We ran r2SCAN on the 155Gd Mössbauer spectrum of AuGd$_4$LiO$_8$ (space group Cmmm) and found that its average isomer shift relative to the SmPd$_3$ source is 0.54 mm/s. We ran r2SCAN on Pd$_{15}$Sn$_4$Y (space group P4/mmm) and found that its average volume per atom is 16.2 A^3/atom. When Cs$_2$HgS$_8$Sn$_3$ (space group P2$_1$2$_1$2$_1$) is calculated with r2SCAN+rVV10, the density of states effective mass for electrons is 0.32 mₑ, the 300 K effective density of conduction-band states N$_C$ is 4.5e+18 cm⁻³, the energy of the next conduction band above the lowest one is 0.37 eV, the effective mass (holes) is 6.6 mₑ, the DOS effective mass m*$_{DOS}$ (holes) is 5.8 mₑ and the valence-band effective DOS at room temperature is 3.5e+20 cm⁻³. When CoGe$_4$Y$_2$ (space group Amm2) is calculated with r2SCAN, the ⟨ε$_2$^inter⟩ (800–2500 nm) is 24. When C$_{13}$H$_{10}$BrN$_3$ (space group P2$_1$) is calculated with r2SCAN+rVV10, the C 2p orbital occupancy per atom is 2.8, the occupied C 2p band centre relative to the VBM is -5.23 eV, the H 1s orbital occupancy per atom is 0.7, the occupied H 1s band centre relative to the VBM is -6.02 eV, the N 2p orbital occupancy per atom is 3.3 and the occupied N 2p band centre relative to the VBM is -4.81 eV. We ran r2SCAN+rVV10 on inverse perovskite Ba$_3$OPb and found that its minimum barium–oxygen bond distance d$_{min}$ is 2.73 Å and its minimum barium–lead bond distance d$_{min}$ is 3.86 Å. When Ca6PtP2 (space group P-62m) is calculated with r2SCAN+rVV10, the lightness (L*) is 63, the CIE a* is 5, the b* value is 6 and the C* value in CIELAB color space is 8. We ran r2SCAN+rVV10 on BaBi$_2$Pd$_2$ (space group P4/nmm) and found that its barium 5d density of states at the Fermi energy per eV per barium atom is 0.50, its palladium 4d density of states at the Fermi energy per eV per palladium atom is 0.34, its bismuth 6s density of states at the Fermi energy per eV per bismuth atom is 0.045 and its bismuth 6p density of states at the Fermi energy per eV per bismuth atom is 0.61. We ran r2SCAN+rVV10 on the 121Sb Mössbauer spectrum of EuMg5Bi2Sb2 (space group P-3m1) and found that its Sb Mössbauer shift δ (w.r.t. InSb) is 1.52 mm/s, its quadrupolar coupling constant at the Sb nucleus is -0.31 mm/s, its principal EFG component V$_{zz}$ at the Sb site is 0.70 ×10²¹ V/m² and its electric field gradient asymmetry η at the antimony nucleus is 0.00. When AlFO$_4$Sr$_3$ (space group I4/mcm) is calculated with r2SCAN, the Al 3p orbital occupancy per atom is 0.7, the occupied Al 3p band centre relative to the VBM is -2.58 eV, the O 2p orbital occupancy per atom is 5.3, the occupied O 2p band centre relative to the VBM is -1.60 eV, the F 2p orbital occupancy per atom is 5.7 and the occupied F 2p band centre relative to the VBM is -4.65 eV. When YAu2Al (space group R-3m) is calculated with r2SCAN, the principal EFG component V$_{zz}$ at the Y site is -1.35 ×10²¹ V/m², the electric field gradient asymmetry η at the yttrium nucleus is 0.00, the principal EFG component V$_{zz}$ at the Al site is 2.85 ×10²¹ V/m², the electric field gradient asymmetry η at the aluminum nucleus is 0.00, the magnitude of e²qQ/h at the Al site is 10.1 MHz and the Al NQR frequency ν$_{NQR}$ (highest line) is 3.03 MHz. When AgCuK$_4$Sb$_2$ (space group C2/m) is calculated with r2SCAN+rVV10, the average volume per atom is 32.5 A^3/atom.